formula	symmetry	case	functional	density of states N(E) averaged over approximately E_F ± 0.2 eV [states/eV per atom]
YRh2PdGa4	R-3m	(11-20) surface, 4.2 Å film	PBEsol	0.608